Zn8ScTi7F48 [R-3, no. 148]
functional: r2SCAN0
ΔE_f: -3.36 eV/atom

Ca3Ni6Ge2 [Im-3m, no. 229]
functional: r2SCAN
ΔE_f: -0.33 eV/atom